Computed values

compound  symmetry  functional  result
Zn₅Cu₄La₂  Fmmm, #69  r²SCAN  elastic modulus c11 131 GPa; elastic modulus c12 65.3 GPa; elastic modulus c13 72.1 GPa; elastic modulus c22 122 GPa; elastic modulus c23 62.4 GPa; elastic modulus c33 136 GPa
Ga₄Ru₅V  P4/mmm, #123  r²SCAN  real relative permittivity (n² − k²) at 633 nm 4.3; optical dielectric constant (imaginary part, 633 nm) 19